compound, symmetry, system, functional, remark, highest zone-center phonon [cm-1]
Sn6S5Te, C2/m, -, DFT-PBEsol, without LO-TO splitting, 198
ordered Cd₀.₅Zn₀.₅S₀.₂₅Se₀.₇₅, P3m1, -, DFT-r2SCAN, without LO-TO splitting, 311
CdSiCl₆, R3̄, -, DFT-PBEsol, without LO-TO splitting, 377
Si₂CN₄, Aea2, under biaxial strain of -0.5% in the (001) plane, r2SCAN+D4, without LO-TO splitting, 2354
Mg3HgS4, P-43m, at 4 GPa, DFT-r2SCAN, without LO-TO splitting, 386
V₄C₃O, Cmmm, -, PET-OMAD-S (machine-learned potential), without LO-TO splitting, 790
ordered HgS₀.₇₅Te₀.₂₅, Amm2, constrained to the Cd₄S₃Te lattice, Stillinger-Weber (force field), without LO-TO splitting, 340
NbMo₂Cu, P4/mmm, -, MACE-MPA-0 (machine-learned potential), without LO-TO splitting, 210
LiAgAl₂Te₄, I4̄, -, DFT-PBEsol, without LO-TO splitting, 329
CaYIr₂Ga, Imm2, shear strain of +1.5% between the [001] and [100] directions, DFT-r2SCAN, without LO-TO splitting, 231
Ti3Ge, Pm-3n, -, DFT (LDA), without LO-TO splitting, 324
La₂Ni₃Ge, P6̄m2, under biaxial strain of +1% in the (0001) plane, DFT-HSE06, without LO-TO splitting, 219
CoB, P63/mmc, on the lattice of PtB, DFT-r2SCAN, without LO-TO splitting, 633
Ga₂AlPSb₂, P3m1, under biaxial strain of -2% in the (101̄0) plane, PET-OMat-S (machine-learned potential), without LO-TO splitting, 345
full-Heusler MnCo₂Si, -, under biaxial strain of +1% in the (001) plane, DFT-PBEsol, without LO-TO splitting, 322
K2NiF4-type rubidium tetrafluorozincate, -, -, DFT-PBEsol, without LO-TO splitting, 370